DFT-PBEsol run on CuGdCaO4 [I4mm, No. 107], on the lattice of SrGdCuO4 finished: magnetic moment = 1.00 μ_B/atom
PBE+U run on Cs2RbFe3F9 [R-3m] finished: magnetic moment = 0.27 μ_B/atom
DFT-PBEsol run on In8CdFe [C222, No. 21], +1.8% shear strain between [010] and [100] finished: magnetic moment = 0.17 μ_B/atom
DFT-r2SCAN run on RuZrBa2O6 [P4/mmm, No. 123] (remark: doubtful) finished: magnetic moment = 0.22 μ_B/atom
DFT-PBE run on MnCuO2 [P-1, No. 2], at 3 GPa finished: magnetic moment = 0.00 μ_B/atom
DFT-PBE run on AuMn [Pm-3m] (remark: not the ground state) finished: magnetic moment = 2.02 μ_B/atom
DFT (LDA) run on Ca3SbVO7 [I4mm, No. 107] finished: magnetic moment = 0.13 μ_B/atom
LDA+U run on MnGeS2 [C2/m, No. 12], -1.5% biaxial strain in the (001) plane finished: magnetic moment = 0.00 μ_B/atom
PBE+U run on MnTl4AgF9 [Pmc21, No. 26] finished: magnetic moment = 0.20 μ_B/atom
LDA (VWN) run on VBr2 [P-3m1], on the lattice of VI2 finished: magnetic moment = 1.00 μ_B/atom
PBEsol+D3(BJ)-ATM run on TiReS4 [P-6m2] finished: magnetic moment = 0.07 μ_B/atom
DFT-r2SCAN run on K2AgFeF6 [Fm-3m], +2% uniaxial strain along [111] (remark: not the ground state) finished: magnetic moment = 0.50 μ_B/atom
DFT-PBEsol run on Ni12Fe3Mn [P4/mmm, No. 123], +1.6% biaxial strain in the (001) plane finished: magnetic moment = 1.21 μ_B/atom
revTPSS run on vanadium dioxide [Pmc21, No. 26], +3% biaxial strain in the (001) plane (remark: not the ground state) finished: magnetic moment = 0.00 μ_B/atom
DFT-r2SCAN run on CoWTa [P3m1, No. 156] finished: magnetic moment = 0.48 μ_B/atom
DFT-r2SCAN run on C15 Fe2Zr finished: magnetic moment = 1.16 μ_B/atom; vs lab value: saturation moment per atom = 1.04 μB (cubic Laves, polycrystal, 4.2 K, saturation magnetization)
DFT-PBE run on PtCo3Fe4 [P4/mmm, No. 123] finished: magnetic moment = 2.14 μ_B/atom
DFT-PBEsol run on MnFeCoNi [Pmm2] (remark: not the ground state) finished: magnetic moment = 0.92 μ_B/atom; vs lab value: MnFeCoNi (fcc, Fm-3m): saturation moment per atom = 0.19 μB (as-cast, not at 0 K)
DFT-r2SCAN run on Pb2Fe [P42/mnm, No. 136] finished: magnetic moment = 0.63 μ_B/atom
DFT (LDA) run on Fe5Ni3 [Cmmm] (remark: doubtful) finished: magnetic moment = 1.04 μ_B/atom; vs lab value: Fe0.625Ni0.375 (alloy): saturation moment per atom = 1.914 μB (2 K, mean moment, mainly fcc)
LAK run on CrNaP2S7 [C2, No. 5] finished: magnetic moment = 0.27 μ_B/atom
PBE+U run on FeCuCs2F6 [P-3m1, No. 164] finished: magnetic moment = 0.50 μ_B/atom
DFT-PBE run on iron distannide [Fmmm, No. 69], +2% uniaxial strain along [001], other dimensions held finished: magnetic moment = 0.00 μ_B/atom
PBE+U run on CrCs3O3 [P213, No. 198] finished: magnetic moment = 0.43 μ_B/atom